Computed values

At the r2SCAN level, orthorhombic HfVFe in Imma shows a C11 of 222 GPa, a C12 of 63.3 GPa, a C13 of 97.3 GPa, a C22 of 298 GPa, a C23 of 83.3 GPa and a C33 of 202 GPa.

According to r2SCAN, Sc4Pd7Ge6 in Im-3m has a C11 of 198 GPa, a C12 of 101 GPa and a C44 of 58.3 GPa.

At the r²SCAN+rVV10 level, orthorhombic SrPrCuSe3 in Pnma shows a C44 of 35.2 GPa, a C55 of 21.3 GPa and a C66 of 29.0 GPa.

At the r²SCAN+rVV10 level, Cs2S2 in Immm shows a C11 of 17.0 GPa, a C12 of 11.1 GPa, a C13 of 8.8 GPa, a C22 of 25.1 GPa, a C23 of 17.3 GPa and a C33 of 22.7 GPa.

At the r2SCAN level, PbCu2O2 in C2/c shows a C44 of 22.9 GPa, a C55 of 25.1 GPa, a C66 of 18.0 GPa, a C15 of -21.0 GPa, a C25 of -13.2 GPa and a C35 of -8.2 GPa.

At the r2SCAN level, Zn5Ga2Al4 in C2/m shows a C46 of -2.0 GPa.

At the r2SCAN level, orthorhombic YZn2 in Imma shows a C44 of 44.9 GPa, a C55 of 59.1 GPa and a C66 of 43.6 GPa.

At the r2SCAN level, tetragonal TaNi2Zn in P4/mmm shows a C11 of 271 GPa, a C12 of 152 GPa, a C13 of 165 GPa, a C33 of 237 GPa, a C44 of 125 GPa and a C66 of 62.3 GPa.

According to r2SCAN, monoclinic ZrTi2Pd4Sb4 in Pm has a C44 of 45.0 GPa, a C55 of 37.7 GPa, a C66 of 40.8 GPa, a C15 of 2.4 GPa, a C25 of 5.9 GPa and a C35 of 2.1 GPa.

At the r2SCAN level, hexagonal CaZnGe in P-6m2 shows a C11 of 152 GPa, a C12 of 32.7 GPa, a C13 of 24.9 GPa, a C33 of 72.2 GPa and a C44 of 30.2 GPa.

According to r2SCAN, rhombohedral Ca4Pt2Cu in R-3m has a C11 of 83.5 GPa, a C12 of 42.2 GPa, a C13 of 38.6 GPa, a C33 of 77.9 GPa, a C44 of 28.2 GPa and a C14 of 3.4 GPa.

According to r2SCAN, orthorhombic MgRhCuZn in Pmmm has a C44 of 82.4 GPa, a C55 of 83.1 GPa and a C66 of 101 GPa.

At the r2SCAN level, Sc6CrTe2 in P-62m shows a C11 of 119 GPa, a C12 of 49.7 GPa, a C13 of 43.3 GPa, a C33 of 93.1 GPa and a C44 of 55.7 GPa.

According to r2SCAN, BiIn2SbO8 in Cmmm has a C44 of 62.2 GPa, a C55 of 91.4 GPa and a C66 of 28.2 GPa.

At the r2SCAN level, cubic CoMn2S4 in Fd-3m shows a C11 of 101 GPa, a C12 of 61.7 GPa and a C44 of 47.6 GPa.

At the r2SCAN level, orthorhombic LaMnSe3 in Pnma shows a C44 of 29.8 GPa, a C55 of 32.2 GPa and a C66 of 26.4 GPa.